Computed values

When NbH [Cccm] is calculated with r2SCAN, the electrical resistivity of a square nanowire 8 nm wide at room temperature (r2SCAN) is 20.9 μΩ·cm.